Calculated properties

At the WC level, AgTiZr2 (No. 123) shows a formation energy of -0.1 eV atom⁻¹.
At the PBEsol level, Ga2Hf4CN (No. 164) shows a formation energy of -1.0 eV atom⁻¹.
According to PET-OMat-S (machine-learned potential), AlZnPd4Zr2 (No. 164) has a formation energy of -0.8 eV atom⁻¹.
According to r2SCAN+SOC, Al3Ru6TaZr2 (No. 65) has a formation energy of -0.7 eV atom⁻¹.
According to HSE06, Cd2Pt4YCa3 (No. 5) has a formation energy of -0.9 eV atom⁻¹.
According to r2SCAN+SOC, GaRb2F5 (No. 123) has a formation energy of -3.0 eV atom⁻¹.
At the HSE06 level, InLuS2 (No. 160) (remark: doubtful: it includes the strain energy of another functional's geometry) shows a formation energy of -1.5 eV atom⁻¹.
According to HSE06, Ni2Nb3 (No. 139) has a formation energy of -0.1 eV atom⁻¹.
According to HSE06, Cs4OBrI (I4mm) has a formation energy of -1.5 eV atom⁻¹.
According to SevenNet-0 (machine-learned potential), InCuGe2O6 (No. 146) has a formation energy of -1.3 eV atom⁻¹.
According to rSCAN, Ag2SrSe2 (No. 164) (remark: doubtful: it includes the strain energy of another functional's geometry) has a formation energy of -1.0 eV atom⁻¹.
According to rSCAN, TiHfW2N4 (Pmm2) (remark: doubtful: it includes the strain energy of another functional's geometry) has a formation energy of -1.1 eV atom⁻¹.
At the SCAN level, SnSi5 (P3m1) shows a formation energy of 0.1 eV atom⁻¹.
At the r2SCAN level, LiGaO2 (lithium gallium oxide) (No. 122) shows a formation energy of -2.2 eV atom⁻¹.
At the MACE-MPA-0 (machine-learned potential) level, CuZrBa (No. 129) (remark: doubtful: it relaxed to a cell whose proportions differ from the given one's by over 8%) shows a formation energy of 0.1 eV atom⁻¹.
At the WC level, AlNaS2 (No. 115) shows a formation energy of -1.2 eV atom⁻¹.
At the LAK level, FeRuZrSc (No. 216) (remark: doubtful: it includes the strain energy of another functional's geometry) shows a formation energy of -0.2 eV atom⁻¹.
According to LDA, In2Cu3Te2 (No. 166) (remark: doubtful: it includes the strain energy of another functional's geometry) has a formation energy of 0.1 eV atom⁻¹.
According to HSE06, GdKPo2 (No. 194) has a formation energy of -1.4 eV atom⁻¹.
According to SG4, MgCdZn3Se5 (R3m) has a formation energy of -0.7 eV atom⁻¹.
According to r2SCAN, AlIn4As5 (No. 119) has a formation energy of -0.4 eV atom⁻¹.
At the LAK level, Na2AgAuTe2 (P-6m2) shows a formation energy of -0.6 eV atom⁻¹.
According to LDA, CuRh2Si2 (No. 127) has a formation energy of -0.6 eV atom⁻¹.
According to PBEsol, Cd2Na2RbKTe4 (No. 21) has a formation energy of -0.7 eV atom⁻¹.